First-principles data

At the r²SCAN+D3(BJ) level, monoclinic Cd2UO5 [C2/c, #15] shows a mean electronic relative permittivity of 4.476 and a long-wavelength refractive index (mean over directions) of 2.116.
According to DFT-PBEsol, trigonal Zn3Be3SeTe5 [P3m1, #156] (remark: doubtful) has a mean electronic relative permittivity of 7.929 and a long-wavelength refractive index (mean over directions) of 2.816.
At the DFT-PBEsol level, orthorhombic Ga2MgGeN4 [Pmm2, #25] (remark: doubtful) shows a mean electronic relative permittivity of 5.862 and a long-wavelength refractive index (mean over directions) of 2.421.
According to DFT-PBEsol, Ag3VSSe3 [R3m] (remark: doubtful) has a mean electronic relative permittivity of 6.928 and a long-wavelength refractive index (mean over directions) of 2.632.